crystal & symmetry & case & functional & remark & result \\
\hline
Sr$_{2}$Ag(AsO$_{4}$)$_{2}$ (001) & C2/m, #12 & - & the study of adsorption in HSE06 (starting from r2SCAN's structures) & - & ΔE_H* (HSE06) -1.82 eV \\
Nb$_{3}$Al$_{2}$C (110) & P4$_{1}$32, #213 & - & the study of adsorption in HSE06 (starting from r2SCAN's structures) & - & ΔE_H* (HSE06) -1.14 eV \\
Zr$_{5}$Sb$_{3}$S (11$\bar{2}$2) & P6$_{3}$/mcm, #193 & - & the study of adsorption in HSE06 (starting from r2SCAN's structures) & - & ΔE_H* (HSE06) -1.00 eV; ΔE_N* (HSE06) -2.12 eV; E$_{ads}$(H) − E$_{ads}$(N) (HSE06) 1.12 eV \\
La$_{3}$MnGaSe$_{7}$ (10$\bar{1}$0) & P6$_{3}$, #173 & - & the study of adsorption in HSE06 (starting from r2SCAN+rVV10's structures) & - & ΔE_H* (HSE06) 0.61 eV \\
InAlN$_{2}$ (010) & Pmc2$_{1}$, #26 & - & the study of adsorption in HSE06 (starting from r2SCAN's structures) & - & ΔE_H* (HSE06) -1.40 eV \\
chalcopyrite AgInTe$_{2}$ (110) & - & slab: large & the study of adsorption in HSE06 (starting from r2SCAN's structures) & at this coverage & ΔE_H* (HSE06) 1.03 eV \\
Mo$_{5}$As$_{4}$ (110) & I4/m, #87 & - & the study of adsorption in HSE06 (starting from r2SCAN's structures) & - & ΔE_H* (HSE06) -0.097 eV \\
Ti$_{3}$SnO (130) & Cmcm, #63 & - & the study of adsorption in HSE06 (starting from r2SCAN's structures) & - & ΔE_H* (HSE06) -1.34 eV \\
Hf$_{2}$TiN$_{3}$ (110) & I4/mmm, #139 & - & the study of adsorption in HSE06 (starting from r2SCAN's structures) & - & ΔE_H* (HSE06) -0.506 eV \\
SnGeO4 & I41md & (110) surface & the study of adsorption in HSE06 (starting from r2SCAN's structures) & at this coverage & ΔE_H* (HSE06) -0.20 eV \\
KAu$_{3}$Sn$_{3}$ (001) & Pmmn, #59 & - & the study of adsorption in HSE06 (starting from r2SCAN's structures) & - & ΔE_H* (HSE06) -0.05 eV \\
ScNi$_{4}$P$_{3}$ (001) & P4/mmm, #123 & - & the study of adsorption in HSE06 (starting from r2SCAN's structures) & - & ΔE_H* (HSE06) -0.03 eV \\
RbMo₃Se₃ & P6₃/m & (10-10) slab & the study of adsorption in HSE06 (starting from r2SCAN's structures) & at this coverage & ΔE_H* (HSE06) 1.07 eV; HSE06 adsorption energy of OH 0.735 eV; ΔE$_{ads}$(H) − ΔE$_{ads}$(OH) (HSE06) 0.34 eV \\
Hf2CN & R-3m & (10-14) surface & the study of adsorption in HSE06 (starting from r2SCAN's structures) & - & ΔE_H* (HSE06) 0.22 eV; ΔE_S* (HSE06) -1.12 eV; E$_{ads}$(H) − E$_{ads}$(S) (HSE06) 1.34 eV \\
WRh$_{3}$ (0001) & P6$_{3}$/mmc, #194 & - & the study of adsorption in HSE06 (starting from r2SCAN's structures) & - & ΔE_H* (HSE06) -0.929 eV \\
YMoB$_{4}$ (211) & Pbam, #55 & - & the study of adsorption in HSE06 (starting from r2SCAN+rVV10's structures) & - & ΔE_H* (HSE06) -1.56 eV \\
ScInS3 & I41/amd & (001) surface, slab: large & the study of adsorption in HSE06 (starting from r2SCAN's structures) & at this coverage & ΔE_H* (HSE06) 0.95 eV \\
Al$_{3}$BC (10$\bar{1}$0) & P6$_{3}$/mmc, #194 & - & the study of adsorption in HSE06 (starting from r2SCAN's structures) & at this coverage & ΔE_H* (HSE06) -0.19 eV \\
CdInSbTe (11$\bar{2}$0) & R3m, #160 & - & the study of adsorption in HSE06 (starting from r2SCAN's structures) & - & ΔE_H* (HSE06) 0.73 eV \\
YZrN2 & R-3m & (10-14) surface & the study of adsorption in HSE06 (starting from r2SCAN's structures) & - & ΔE_H* (HSE06) -0.122 eV \\
rhombohedral LaAlO$_{3}$ (11$\bar{2}$0) & R$\bar{3}$c, #167 & - & the study of adsorption in HSE06 (starting from r2SCAN's structures) & - & ΔE_H* (HSE06) 1.07 eV \\
rutile GeO2 & P42/mnm & (100) surface & the study of adsorption in HSE06 (starting from r2SCAN's structures) & at this coverage & ΔE_H* (HSE06) 0.71 eV \\
Nb$_{6}$InAl (100) & Pm$\bar{3}$, #200 & - & the study of adsorption in HSE06 (starting from r2SCAN's structures) & - & ΔE_H* (HSE06) -1.067 eV \\
ScZr$_{6}$N$_{8}$ (100) & Fm$\bar{3}$m, #225 & - & the study of adsorption in HSE06 (starting from r2SCAN's structures) & - & ΔE_H* (HSE06) -0.832 eV \\